First-principles data

Na2Ag2ThS4 (C2/m) was studied in r2SCAN meta-GGA, where its electron mass parallel to the b-axis equals 0.33 m₀, its a-axis electron effective mass equals 0.35 m₀ and its out-of-plane (⊥ ab) electron effective mass m* equals 0.56 m₀.

BaSb2F12 (P-1) was studied in r2SCAN+rVV10, where its me* at 6° from [111] equals 0.78 m₀, its me* at 11° from [1−10] equals 0.81 m₀ and its me* at 14° from [11−1] equals 0.84 m₀.

triclinic Cl2 I1 In1 Sn1 (P1) was studied in r2SCAN+rVV10, where its electron effective mass at 16° from the normal to the ab plane equals 0.24 m₀, its me* at 9° from [1−10] equals 1.6 m₀ and its me* at 16° from [110] equals 2.6 m₀.

Within r2SCAN+rVV10, orthorhombic Ag1 Ba1 La1 Te3 (Cmcm) is found to have an a-axis electron effective mass of 0.41 m₀, an electron mass parallel to the b-axis of 0.99 m₀ and an effective mass of electrons along the crystallographic c axis of 1.0 m₀.

Within r2SCAN meta-GGA, pectolite (NaCa2Si3O8(OH)) is found to have an electron mass parallel to the b-axis of 0.47 m₀, a me* at 17° from [10−1] of 0.48 m₀ and a me* at 12° from [101] of 0.51 m₀.

Within r2SCAN meta-GGA, orthorhombic MgSeO4 (magnesium selenate) (Pnma) is found to have an a-axis electron effective mass of 0.47 m₀, an effective mass of electrons along the crystallographic c axis of 0.57 m₀ and an electron mass parallel to the b-axis of 0.68 m₀.

CoC4N6 (Pnnm) was studied in r2SCAN meta-GGA, where its effective mass of electrons along the crystallographic c axis equals 1.7 m₀, its electron mass parallel to the b-axis equals 3.2 m₀ and its a-axis electron effective mass equals 4.0 m₀.

Within r2SCAN+rVV10, triclinic C34H32N2O4 (P-1) is found to have an a-axis electron effective mass of 5.7 m₀ and a me* at 11° from c of 14 m₀.

Within r2SCAN meta-GGA, rhombohedral Bi1 Na1 O6 Sr3 (R-3c) is found to have a mn* parallel to the (001) plane of 0.50 m₀ and an effective mass of electrons along the crystallographic c axis of 0.54 m₀.

Within r2SCAN+rVV10, monoclinic As2 Li1 Na1 Sn1 (C2/m) is found to have an electron mass parallel to the b-axis of 0.046 m₀, a me* at 16° from [101] of 0.11 m₀ and a me* at 10° from [10−1] of 0.30 m₀.

triclinic C8H8AgF3N4O3S (P-1) was studied in r2SCAN+rVV10, where its effective electron mass at 5° to the a direction equals 7.5 m₀.

Within r2SCAN meta-GGA, monoclinic Ba2 F4 O3 W1 (Cc) is found to have an effective mass of electrons along the crystallographic c axis of 0.72 m₀, an electron mass parallel to the b-axis of 38 m₀ and an effective electron mass along a* of 40 m₀.

triclinic C6H15Cl2N (P-1) was studied in r2SCAN+rVV10, where its me* at 15° from [11−1] equals 2.1 m₀, its me* at 14° from [111] equals 10 m₀ and its me* at 2° from [1−10] equals 25 m₀.

Within r2SCAN+rVV10, C10H8Br2Cl2CuN2 (P21/c) is found to have an electron mass parallel to the b-axis of 7.4 m₀, an electron effective mass along [10−1] of 13 m₀ and an effective electron mass at 23° to the a* axis of 15 m₀.

monoclinic C11H10O3N2S (Cm) was studied in r2SCAN+rVV10, where its me* at 22° from c equals 7.8 m₀, its electron mass parallel to the b-axis equals 12 m₀ and its electron effective mass along [101] equals 25 m₀.

rhombohedral B2 Cr1 Ga1 O6 (R-3) was studied in r2SCAN+U, where its mn* parallel to the (001) plane equals 5.8 m₀ and its effective mass of electrons along the crystallographic c axis equals 9.2 m₀.

monoclinic HgCN2 (mercury(II) cyanamide) (P21/c) was studied in r2SCAN+rVV10, where its effective electron mass at 10° to the a* axis equals 0.59 m₀, its me* at 10° from c equals 1.6 m₀ and its electron mass parallel to the b-axis equals 5.9 m₀.

Within r2SCAN meta-GGA, monoclinic Na5 Pu1 S5 (C2/m) is found to have an electron mass parallel to the b-axis of 26 m₀.

monoclinic Cs1 Hf1 O3 Rb1 (C2/c) was studied in r2SCAN meta-GGA, where its electron mass parallel to the b-axis equals 0.39 m₀, its effective electron mass at 16° to the a direction equals 0.46 m₀ and its electron effective mass at 16° from the normal to the ab plane equals 0.48 m₀.

Within r2SCAN meta-GGA, monoclinic Ca5 Cu1 O6 (C2/m) is found to have an effective electron mass at 6° to the a direction of 31 m₀.

Within r2SCAN meta-GGA, orthorhombic F2 S1 Th1 (Pmmn) is found to have an electron mass parallel to the b-axis of 2.3 m₀, an a-axis electron effective mass of 6.0 m₀ and an effective mass of electrons along the crystallographic c axis of 8.0 m₀.

Mg2CrSbO6 (P21/m) was studied in r2SCAN+U, where its me* at 6° from [10−1] equals 0.61 m₀, its me* at 9° from [101] equals 0.76 m₀ and its electron mass parallel to the b-axis equals 0.85 m₀.

monoclinic C10H8N2S2 (P21/c) was studied in r2SCAN+rVV10, where its effective electron mass at 13° to the a direction equals 1.1 m₀, its electron mass parallel to the b-axis equals 2.5 m₀ and its electron effective mass at 13° from the normal to the ab plane equals 5.6 m₀.

C8H9N3S (P21) was studied in r2SCAN+rVV10, where its electron mass parallel to the b-axis equals 7.3 m₀, its me* at 16° from [10−1] equals 17 m₀ and its effective electron mass at 31° to the a* axis equals 26 m₀.